Computed values

1. Al4SeS3 (Pm): PET-MAD-S 1.6 (machine-learned potential) E_form -0.92 eV atom⁻¹
2. Al2AsGaP2 (Imm2, #44), shear strain of +4.5% between the [001] and [100] directions: r2SCAN (remark: without LO-TO splitting) ω_max(Γ) 445 cm-1
3. CdS (P63mc), at 1 GPa: PBE lattice parameter a 4.175 Å, lattice parameter c 13.62 Å, calculated density 4.669 g/cm3, average nearest-neighbour interatomic distance 2.555 Å, minimum distance from S to its nearest neighbors 2.554 Å, maximum distance from S to its first-shell neighbors 2.558 Å [experiment: CdS (hexagonal, P63mc) at ambient pressure: density 4.82 g/cm³ (298 K)]
4. AlO6Sr2Ta (P4/mmm, #123), shear strain of +3.6% between the [001] and [100] directions: SCAN calculated band gap E_g 1.41 eV
5. CaO2Zn (P3m1, #156): rigid-ion Morse (force field) elastic stiffness constant C44 1.85 GPa, isotropic Poisson ratio (VRH) 0.453, polycrystalline longitudinal elastic wave velocity v_l 5.221 km/s, transverse acoustic velocity v_T in polycrystalline form 1.533 km/s, θ_D^el 211.1 K
6. Mg4N4Os (P-43m, #215): LAK (remark: doubtful) average DOS within approximately ±0.2 eV of the Fermi level 0.479 states/eV per atom
7. Ti3Zn (Pmm2, #25), +1.5% biaxial strain in (001), no Poisson relaxation: LDA (VWN) average DOS within approximately ±0.2 eV of the Fermi level 1.089 states/eV per atom, Fermi velocity averaged over the Fermi surface 1.457 10⁵ m/s
8. TaRuIrCo (Pmmm), -1% biaxial strain in the (100) plane: PET-OMat-S (machine-learned potential) average volume per atom 13.9 A^3/atom